DFT results

r2SCAN meta-GGA predicts that Zr3S4Te2 (P-3m1, trigonal) (+1% (0001) biaxial strain, out-of-plane dimension fixed) has a DOS within ~0.2 eV of EF of 0.177 states/eV per atom.
r2SCAN meta-GGA predicts that Sn7C (P-43m) (+4.5% shear strain between [001] and [110]) has a DOS within ~0.2 eV of EF of 0.300 states/eV per atom, a strain energy of 4.965 meV per atom and a τ of 1.217 GPa.
r2SCAN meta-GGA gives C40 TaGe2 a DOS within ~0.2 eV of EF of 0.347 states/eV per atom.
HSE06 hybrid DFT predicts that trigonal BaSi2 (P-3m1) (at 2 GPa) has a DOS within ~0.2 eV of EF of 0.195 states/eV per atom.
PBEsol+SOC gives ZrVSi (P4/nmm) (on the lattice of NbVSi) a DOS within ~0.2 eV of EF of 0.444 states/eV per atom.
DFT (PBEsol) predicts that Heusler HfNi2Sn has a DOS within ~0.2 eV of EF of 0.527 states/eV per atom, a Fermi-surface average of vF of 3.990 10⁵ m/s, a ħω_p (directional average) of 4.107 eV and a ρ0λ averaged over transport directions of 13.37 10⁻¹⁶ Ω m².
DFT (PBEsol) gives TiV2Ru (F-43m, cubic) (under 9 GPa pressure) a DOS within ~0.2 eV of EF of 1.062 states/eV per atom and a Fermi-surface average of vF of 4.050 10⁵ m/s.
r2SCAN meta-GGA gives Ti2WNi (Fm-3m, cubic) a DOS within ~0.2 eV of EF of 0.442 states/eV per atom and a Fermi-surface average of vF of 3.217 10⁵ m/s.